Calculated properties

At the r2SCAN level, a Zn atom (bonded to 4 O; 3.18 Å from the defect) at interstitial H (charge -1; as H on metal; nearest metals Zn at 1.7 Å, In at 1.8 Å, Zn at 2.8 Å, In at 2.8 Å and Ga at 2.9 Å) in glassy InGaZnO4 (remark: such values missed their lab check; a learned potential made the glass; usually not the lowest form at this charge) shows a ⁶⁷Zn quadrupole coupling constant (C_Q) of 12.5 MHz and an asymmetry ηQ of the quadrupole coupling tensor of 0.38.